DFT results

* Sc3GaO6(21-31) slab (#148): r²SCAN CO adsorption energy at a metal or metalloid cation site -0.55 eV
* Sr2GeO4(10-1) slab (#14): r²SCAN CO adsorption energy at a metal or metalloid cation site -0.27 eV
* Ca2Fe7O11(11-2) slab (#12): r²SCAN+U CO adsorption energy at a metal or metalloid cation site -0.53 eV
* Ba4IrO6(11-20) slab (#167): r²SCAN CO adsorption energy at a metal or metalloid cation site -0.40 eV